At the transition-state theory on PBE0-D3(BJ) level, the gas-phase reaction Y(EtCp)3 + H2O → Y(EtCp)2(OH) + EtCpH (remark: not checked against measurements; the saddle lies below the separated products; the barrier from the reactants' complex may be much higher) shows a log10 of the effective first-order rate constant in s⁻¹ for 100 Pa of coreactant at 200 °C of 1.7, a log10 of the effective first-order rate constant in s⁻¹ for 100 Pa of coreactant at 300 °C of 1.7 and a log10 of the effective first-order rate constant in s⁻¹ for 100 Pa of coreactant at 400 °C of 1.8.
At the transition-state theory on ωB97M(2)//PBE0-D3(BJ) level, the gas-phase reaction Zn(NMe2)2 + NH3 → Zn(NH2)(NMe2) + HNMe2 (remark: not checked against measurements; the barrier from the reactants' complex may be much higher) shows a log10 of the effective first-order rate constant in s⁻¹ for 100 Pa of coreactant at 200 °C of 1.7, a log10 of the effective first-order rate constant in s⁻¹ for 100 Pa of coreactant at 300 °C of 1.9 and a log10 of the effective first-order rate constant in s⁻¹ for 100 Pa of coreactant at 400 °C of 2.1.
At the transition-state theory on r²SCAN-D4//PBE0-D3(BJ) level, the gas-phase reaction MoOF4 + NH3 → MoOF3(NH2) + HF (remark: not checked against measurements; the barrier from the reactants' complex may be much higher) shows a log10 of the effective first-order rate constant in s⁻¹ for 100 Pa of coreactant at 200 °C of -5.9, a log10 of the effective first-order rate constant in s⁻¹ for 100 Pa of coreactant at 300 °C of -4.4 and a log10 of the effective first-order rate constant in s⁻¹ for 100 Pa of coreactant at 400 °C of -3.3.
At the transition-state theory on CCSD(T)//PBE0-D3(BJ) level, the gas-phase reaction VEt4 + H2O → VEt3(OH) + C2H6 (remark: not checked against measurements; the barrier from the reactants' complex may be much higher) shows a log10 of the effective first-order rate constant in s⁻¹ for 100 Pa of coreactant at 200 °C of -1.7, a log10 of the effective first-order rate constant in s⁻¹ for 100 Pa of coreactant at 300 °C of -1.1 and a log10 of the effective first-order rate constant in s⁻¹ for 100 Pa of coreactant at 400 °C of -0.6.
At the transition-state theory on ωB97M(2)//PBE0-D3(BJ) level, the gas-phase reaction Zn(acac)2 + HF → ZnF(acac) + Hacac (acac: acetylacetonato) (remark: not checked against measurements; the saddle lies below the separated products; the barrier from the reactants' complex may be much higher) shows a log10 of the effective first-order rate constant in s⁻¹ for 100 Pa of coreactant at 200 °C of 1.8, a log10 of the effective first-order rate constant in s⁻¹ for 100 Pa of coreactant at 300 °C of 2.0 and a log10 of the effective first-order rate constant in s⁻¹ for 100 Pa of coreactant at 400 °C of 2.2.
According to transition-state theory on CCSD(T)//PBE0-D3(BJ), the gas-phase reaction RuCp(dmpd) + H2 → RuCpH + Hdmpd (dmpd: 2,4-dimethylpentadienyl) (remark: not checked against measurements; the saddle lies below the separated products; oxidative addition wasn't searched) has a log10 of the effective first-order rate constant in s⁻¹ for 100 Pa of coreactant at 200 °C of -20.5, a log10 of the effective first-order rate constant in s⁻¹ for 100 Pa of coreactant at 300 °C of -14.9 and a log10 of the effective first-order rate constant in s⁻¹ for 100 Pa of coreactant at 400 °C of -11.6.
At the transition-state theory on ωB97M-V//PBE0-D3(BJ) level, the gas-phase reaction Zr(OiPr)4 + H2S → Zr(OiPr)3(SH) + iPrOH (remark: not checked against measurements; the saddle lies below the separated products; the barrier from the reactants' complex may be much higher) shows a log10 of the effective first-order rate constant in s⁻¹ for 100 Pa of coreactant at 200 °C of -0.7, a log10 of the effective first-order rate constant in s⁻¹ for 100 Pa of coreactant at 300 °C of -0.5 and a log10 of the effective first-order rate constant in s⁻¹ for 100 Pa of coreactant at 400 °C of -0.3.
According to transition-state theory on PBE0-D3(BJ), the gas-phase reaction ZrEt4 + H2S → ZrEt3(SH) + C2H6 (remark: not checked against measurements; the barrier from the reactants' complex may be much higher) has a log10 of the effective first-order rate constant in s⁻¹ for 100 Pa of coreactant at 200 °C of 1.3, a log10 of the effective first-order rate constant in s⁻¹ for 100 Pa of coreactant at 300 °C of 1.3 and a log10 of the effective first-order rate constant in s⁻¹ for 100 Pa of coreactant at 400 °C of 1.3.